We ran ωB97X-D3(BJ) on the product complex of the gas-phase reaction Ti(N(CH3)2)4 + Si(NH2)4 → Ti(NHSi(NH2)3)(N(CH3)2)3 + HN(CH3)2 (singlet; second reactant: a molecular model of an amino group; surface modeled: silicon nitride) and found that its S − S(separated reactants) at 298 K and 1 bar is -202.5 J/(mol K) and its Hirshfeld group charge Q of the atoms originating from the first reactant is 0.10 e.

We ran ωB97X-D3(BJ) on the product complex of the gas-phase ligand exchange WO2Cl2 + AlI3 → WO2ClI + AlClI2 (singlet) and found that its S − S(separated reactants) at 298 K and 1 bar is -177.0 J/(mol K), its internuclear distance R(O–Al) of the additional bond between the two reactant fragments is 1.84 Å, its O–Al Mayer BO (additional inter-reactant bond) is 0.71 and its Hirshfeld group charge Q of the atoms originating from the first reactant is -0.03 e.

When a protonolysis intermediate (TiBr4 + N2H4 → Ti(NH2NH)Br3 + HBr, gas phase) (spin multiplicity 1, reacting bonds limited to the existing H-N and the new Ti-N) is calculated with ωB97X-D3(BJ), the S − S(separated reactants) at 298 K and 1 bar is -147.5 J/(mol K), the internuclear distance R(Br–H) of the additional bond between the two reactant fragments is 2.11 Å, the Br–H Mayer BO (additional inter-reactant bond) is 0.28 and the Hirshfeld group charge Q of the atoms originating from the first reactant is -0.39 e.

We ran ωB97X-D3(BJ) on the reactant complex of the gas-phase protolysis TiCl4 + H2O2 → Ti(OOH)Cl3 + HCl (singlet) and found that its S − S(separated reactants) at 298 K and 1 bar is -143.8 J/(mol K) and its Hirshfeld group charge Q of the atoms originating from the first reactant is -0.13 e.

When the post-reactive complex for MoO2I2 + Zn(C2H5)2 → MoO2(C2H5)I + Zn(C2H5)I (ligand exchange, gas phase) (spin singlet) is calculated with ωB97X-D3(BJ), the S − S(separated reactants) at 298 K and 1 bar is -171.8 J/(mol K) and the Hirshfeld group charge Q of the atoms originating from the first reactant is -0.18 e.

We ran ωB97X-D3(BJ) on the reactant complex of the gas-phase oxidative addition Ir(acac)(CO) + CH3CH2I → Ir(C2H5)(acac)I(CO) (singlet; acac: acetylacetonate) and found that its S − S(separated reactants) at 298 K and 1 bar is -169.7 J/(mol K) and its Hirshfeld group charge Q of the atoms originating from the first reactant is -0.27 e.

When the product complex of the gas-phase reaction NH3 + Si(OH)3(Si(OH)3) → SiH(OH)3 + Si(OH)3(NH2) (singlet; second reactant: a molecular model of an oxygen vacancy, which is an Si-Si bond; surface modeled: silica) is calculated with ωB97X-D3(BJ), the S − S(separated reactants) at 298 K and 1 bar is -152.8 J/(mol K) and the Hirshfeld group charge Q of the atoms originating from the first reactant is -0.10 e.

We ran ωB97X-D3(BJ) on an intermediate species in the vapor-phase oxidative addition Ni(CO)3 + SiH2Cl2 → Ni(SiH2Cl)Cl(CO)3 (singlet spin state, has both the bonds the reaction breaks and those it forms, lies off the path) and found that its S − S(separated reactants) at 298 K and 1 bar is -165.1 J/(mol K) and its Hirshfeld group charge Q of the atoms originating from the first reactant is 0.22 e.

When the reactant complex of the gas-phase abstraction Ru(cymene)(tmm) + OH → Ru(cyclo[C(CH(CH3)2)CHCHC(CH2)CHCH])(tmm) + H2O (doublet; cymene: p-cymene, tmm: trimethylenemethane) is calculated with ωB97X-D3(BJ), the S − S(separated reactants) at 298 K and 1 bar is -125.4 J/(mol K), the internuclear distance R(Ru–O) of the additional bond between the two reactant fragments is 1.93 Å, the Ru–O Mayer BO (additional inter-reactant bond) is 0.87, the Hirshfeld group charge Q of the atoms originating from the first reactant is 0.28 e and the Nα − Nβ on the first reactant fragment is 0.91.

When an intermediate in the gas-phase ligand metathesis IrF6 + Zn(C2H5)2 → Ir(C2H5)F5 + Zn(C2H5)F (quartet, whose only reacting bonds are the old Ir-F and the new Zn-F) is calculated with ωB97X-D3(BJ), the S − S(separated reactants) at 298 K and 1 bar is -116.9 J/(mol K), the internuclear distance R(F–Zn) of the additional bond between the two reactant fragments is 2.05 Å, the F–Zn Mayer BO (additional inter-reactant bond) is 0.31, the Hirshfeld group charge Q of the atoms originating from the first reactant is -0.42 e and the Nα − Nβ on the first reactant fragment is 2.01.

When the Mo(CO)5···CH3OH precursor complex on the gas-phase oxidative-addition pathway to MoH(CH3O)(CO)5 (spin singlet) is calculated with ωB97X-D3(BJ), the S − S(separated reactants) at 298 K and 1 bar is -142.2 J/(mol K) and the Hirshfeld group charge Q of the atoms originating from the first reactant is -0.19 e.

When an intermediate in the gas-phase ligand metathesis TaBr5 + BH3 → TaHBr4 + BH2Br (spin singlet, original and newly formed bonds coexisting) is calculated with ωB97X-D3(BJ), the S − S(separated reactants) at 298 K and 1 bar is -145.1 J/(mol K), the internuclear distance R(Ta–B) of the additional bond between the two reactant fragments is 2.74 Å, the Ta–B Mayer BO (additional inter-reactant bond) is 0.20 and the Hirshfeld group charge Q of the atoms originating from the first reactant is 0.20 e.

We ran ωB97X-D3(BJ) on the pre-reactive complex for gas-phase ligand exchange between SiH2I2 and AlH3 to form SiH3I and AlH2I (spin singlet) and found that its S − S(separated reactants) at 298 K and 1 bar is -122.1 J/(mol K) and its Hirshfeld group charge Q of the atoms originating from the first reactant is 0.22 e.

We ran ωB97X-D3(BJ) on the pre-reactive complex for gas-phase ligand exchange between ScBr3 and SiH2Cl2 to form ScBr2Cl and SiH2BrCl (spin singlet) and found that its S − S(separated reactants) at 298 K and 1 bar is -152.4 J/(mol K) and its Hirshfeld group charge Q of the atoms originating from the first reactant is -0.25 e.

We ran ωB97X-D3(BJ) on the entrance-channel complex of the gas-phase SiCl3(CH2CH2CH3) + Si(O)(OSiH3)3 → SiCl3(CHCH2CH3) + Si(OH)(OSiH3)3 reaction (doublet; second reactant: a molecular model of a non-bridging oxygen, which is an Si-O radical; surface modeled: silica) and found that its S − S(separated reactants) at 298 K and 1 bar is -206.2 J/(mol K), its Hirshfeld group charge Q of the atoms originating from the first reactant is 0.11 e and its Nα − Nβ on the first reactant fragment is 0.04.

We ran ωB97X-D3(BJ) on the reactant complex for MoOCl4(g) + Si(OOH)(OSiH3)3(g) → MoO(OOSi(OSiH3)3)Cl3(g) + HCl(g) (singlet; second reactant: a molecular model of a hydroperoxide; surface modeled: silica) and found that its S − S(separated reactants) at 298 K and 1 bar is -184.8 J/(mol K) and its Hirshfeld group charge Q of the atoms originating from the first reactant is -0.04 e.